Simulation summary

| Crystal | Space group | Method | Result |
|---|---|---|---|
| SrCrHO2 | P4/mmm | r2SCAN+U+rVV10 | lowest optical phonon frequency at Γ 170 cm^-1; highest Γ-point phonon frequency without LO–TO splitting 1414 cm^-1 |
| Si4BC4S | P3m1 | r2SCAN+rVV10 | lowest optical phonon frequency at Γ 53 cm^-1; highest Γ-point phonon frequency without LO–TO splitting 1084 cm^-1 |
| orthorhombic SbAsCl2F6 | Pmmn | r2SCAN+D4 | lowest optical phonon frequency at Γ 21 cm^-1; highest zone-centre vibrational frequency including the LO shift 689 cm^-1 |
| LaPt3Be2 | P6/mmm | r2SCAN | lowest optical phonon frequency at Γ 73 cm^-1; highest Γ-point phonon frequency without LO–TO splitting 538 cm^-1 |
| trigonal Tm2TeO6 | P-31m | r2SCAN+rVV10 | lowest optical phonon frequency at Γ -59 cm^-1; highest Γ-point phonon frequency without LO–TO splitting 654 cm^-1 |
| orthorhombic AlOCl | Pmmn | r2SCAN+rVV10 | lowest optical phonon frequency at Γ 126 cm^-1; highest zone-centre vibrational frequency including the LO shift 819 cm^-1 |
| Ca2TiGeO6 | R-3 | lattice dynamics at Γ (perturbation theory in HSE06, with r2SCAN's k-mesh correction) | lowest optical phonon frequency at Γ 40 cm^-1; highest Γ-point phonon frequency without LO–TO splitting 851 cm^-1 |
| triclinic K3P7S19 | P1 | r2SCAN+rVV10 | lowest optical phonon frequency at Γ 37 cm^-1; highest Γ-point phonon frequency without LO–TO splitting 715 cm^-1 |